Simulation summary

[HSE06] RhRbCs3O4 (space group No. 8): strong optical absorption onset E_onset at 10 μm⁻¹ = 2.721 eV, optical reflectance for 589 nm light = 12.85 %, real part of the complex refractive index at 589 nm = 2.117, Im(ñ) at 589 nm = 0.000, real part of the complex refractive index at 193 nm = 2.031, Im(ñ) at 193 nm = 0.476
[PET-OMat-S+D3(BJ) (machine-learned potential)] ordered GaTe0.5Se0.5 (space group No. 187), chlorine substitutional on tellurium, 1 in 8: substitution energy E_sub = -0.7 eV